Calculated properties

| compound | symmetry | system | lab value | theory | remark | result |
|---|---|---|---|---|---|---|
| Cd2Al2Te5 | P-3m1 | - | - | r2SCAN+D4 with the gap of HSE06, with independent particles | - | imaginary part of the film's refractive index at 248 nm 2.47; Re(ñ) of the film at 248 nm 2.18 |
| Fe6GeTe6S2 | C222 | - | - | r²SCAN | - | maximum local moment m_max 3.06 μB; magnetization 0.00 T; magnitude of the spin polarisation of the Fermi-level density of states 0.00 %; energy of the lowest non-ferromagnetic order relative to the ferromagnetic state -263.4 meV per magnetic atom |
| BeGa2SnN4 | I-42m | - | - | HSE06 | - | calculated electronic band gap 2.73 eV |
| ErCoGa | Pnma | - | - | r²SCAN | - | energy width of the hyperbolic regime 0.00 eV; C* value in CIELAB colour space 2; L* colour parameter 76; color coordinate a* -1; CIE b* 2; plasma energy (minimum over polarisation directions) 1.90 eV |
| AlN | Pmn2_1 | (190)-oriented surface | - | r²SCAN | - | surface energy per unit area 2.47 J/m^2 |
| MgScCrS4 | Imma | - | - | HSE06 | - | calculated direct band gap 2.67 eV |
| VPO4 | Cmcm | temperature: 300 | - | Boltzmann equation in PET-OMat, on a structure that the potential relaxed and DFT didn't | - | MLIP-BTE ⟨κ_lat⟩ at 300 K 16.19 W m-1 K-1; lattice thermal conductivity along the most conductive direction at 300 K from the Boltzmann transport equation with a machine-learned potential 18.90 W m-1 K-1; lowest directional lattice thermal conductivity at 300 K from the Boltzmann transport equation with a machine-learning interatomic potential 14.67 W m-1 K-1; κL,max/κL,min at 300 K (MLIP, BTE) 1.29; mean lattice contribution to the thermal conductivity at 300 K with all elements monoisotopic (Boltzmann equation, machine-learnt potential) 16.21 W m-1 K-1; average phonon broadening relative to mode frequency at 300 K from the BTE with a machine-learning force field 1.12 % |
| Cs2Rb3KTa2O8 | R3 | (02-21) surface | - | r²SCAN | - | surface energy per unit area 0.27 J/m^2 |
| CsRbZnPb | Pnma | (100)-oriented surface | - | r²SCAN | - | surface energy per unit area 0.17 J/m^2 |
| BaIn4Se7 | Pc | (10-1) surface | - | r²SCAN | perhaps lowered by a distortion | surface energy per unit area 0.36 J/m^2 |
| In5Ga2 | Ibam | - | - | r²SCAN | - | E_f 0.04 eV atom⁻¹ |
| CuSn4Se4I | P3m1 | - | - | HSEsol | - | calculated direct band gap 0.61 eV; ρ_calc 6.14 g/cc; E_compound − E_competing phases 62 meV atom⁻¹ |
| V6IrSi | F4_132 | (100)-oriented surface | - | r²SCAN | - | electron work function 4.20 eV |
| HfTiO4 | Pca21 | (100) surface | - | r²SCAN | - | surface energy per unit area 1.27 J/m^2 |
| NbVB2 | Amm2 | - | - | r²SCAN | - | intrinsic resistivity at 300 K 12.2 μΩ-cm |
| MoRuGa2Si2 | F222 | - | - | r²SCAN | - | bulk modulus 192 GPa |
| BaLaScZrO6 | P2_1/m | - | - | LDA, of the electrons alone, at long wavelengths | - | real part of the refractive index 2.240; n_max − n_min 0.066 |
| VO2(M1) | - | treated as non-magnetic | VO2 (P21/c): formation enthalpy -714.1 kJ/mol (298 K) | r2SCAN+U | - | E_f -2.35 eV atom⁻¹ |
| CsNdW2O8 | C2/c | - | - | r²SCAN | - | volume per atom 14.4 Å3/atom |
| Cs4BiFeO6 | Pmmn | - | - | r2SCAN+U | - | rigidity modulus 18 GPa; modulus of elasticity 47 GPa |
| PdCr2F8 | P-1 | - | - | r2SCAN+U | - | bulk modulus 30 GPa |
| Au4Be3 | I4/mmm | - | - | GGA-PBEsol | - | square-wire resistivity ρ (w = 8 nm, T = 300 K) 18.6 μΩ-cm |
| K2YO2 | P-3m1 | - | - | r²SCAN | - | intrinsic resistivity at 300 K 3.6 μΩ-cm |
| CeCmO4 | P2_1/m | - | - | Boltzmann equation in r2SCAN | - | Wigner coherence term as a fraction of the total lattice thermal conductivity at 300 K (r2SCAN, Boltzmann transport) 15.63 %; average relative linewidth ⟨Γ/ω⟩ at 300 K from the r2SCAN phonon Boltzmann equation 3.75 % |
| BeTe | P6_3mc | - | - | r²SCAN | - | phonon thermal conductivity κph in the direction where it is highest, from the Boltzmann equation with r2SCAN at 300 K 58.96 W m-1 K-1 |
| MnFeCo4GaSi | P4/mmm | - | - | GGA-PBEsol | - | ρph(300 K) along the most conductive axis 10.15 μΩ-cm; average transport spin polarization P (phonon scattering only) 80 %; abs(mean current spin polarization), e–ph scattering only 80 %; maximum spin polarization of the phonon-limited current over all directions 81 % |
| Lu3Sc2Al3O12 | Ia-3d | - | - | r²SCAN | - | E_f -3.67 eV atom⁻¹ |
| Al2SiO5 | I4_1/amd | temperature: 300 | Al2SiO5 (sillimanite, Pnma): thermal conductivity 9.09 W/(m K) (polycrystal, 298 K) | HSE06 | - | HSE06 BTE lattice thermal conductivity κL in the best-conducting direction at 300 K 22.62 W m-1 K-1; direction-averaged LTC in the isotopically pure limit at 300 K (phonon BTE at the HSE06 level) 18.15 W m-1 K-1; proportion of heat-carrying phonon scattering due to 4-phonon interactions at 300 K (Peierls-Boltzmann equation, HSE06 hybrid functional) 7.0 %; HSE06 BTE mean free path Λ50 at 50% thermal conductivity accumulation at 300 K 28.0 nm; κL along a at 300 K (HSE06, BTE) 22.62 W m-1 K-1; κL along b at 300 K (BTE, HSE06) 22.62 W m-1 K-1 |
| CuAuB2Se4 | I-4 | - | - | r²SCAN | - | magnetic moment 0.00 μB per atom |
| Ag3SF2 | Immm | - | - | r²SCAN | - | ρph(300 K) along the most conductive axis 28.20 μΩ-cm |
| ScNbTe3 | P3m1 | - | - | r2SCAN+rVV10 | - | E_f -0.83 eV atom⁻¹ |
| ZnAl6Si2 | C2/m | - | - | r2SCAN+rVV10 | - | E_f 0.15 eV atom⁻¹ |